* Sr3IrO6 (space group P1): r²SCAN bulk-to-shear modulus ratio 2.32, speed of longitudinal sound waves 5.00 km/s, transverse acoustic velocity 2.61 km/s, average sound velocity 2.92 km/s, Debye temperature 359 K, minimum lattice thermal conductivity κ_min 0.97 W m⁻¹ K⁻¹
* Mg₂Pd₄ScY (space group R3̄m, #166): r²SCAN (remark: metallic, and in good metals electrons carry most of the heat) bulk-to-shear modulus ratio 3.38, speed of longitudinal sound waves 4.45 km/s, transverse acoustic velocity 2.05 km/s, average sound velocity 2.31 km/s, Debye temperature 263 K, minimum lattice thermal conductivity κ_min 0.69 W m⁻¹ K⁻¹